r2SCAN meta-GGA predicts that ScSrPO [Pmc2$_{1}$] has a hole effective mass (harmonic mean over directions) of 0.604 m_e.
HSE06 hybrid DFT gives YLuNb2O8 [I-4] a density of 6.585 g/cm3, an avg. NN distance r$_{NN}$ of 1.939 Å, a cell length a of 5.165 Å, a lattice parameter c of 10.92 Å, an average distance from Y to its 8 nearest neighbors of 2.349 Å and an average distance from Lu to its 8 nearest neighbors of 2.333 Å.
r2SCAN meta-GGA predicts that PbZnAg$_{2}$Te$_{4}$ [I$\bar{4}$2m] has a D(E) averaged from about 0.2 eV below to about 0.2 eV above E$_{F}$ of 0.309 states/eV per atom.
HSE06 hybrid DFT predicts that BiCdSrF [P4/nmm] (under uniaxial strain of +2% in the [110] direction) (remark: without LO-TO splitting) has a maximum zone-center phonon frequency (no LO-TO splitting) of 218 cm^-1.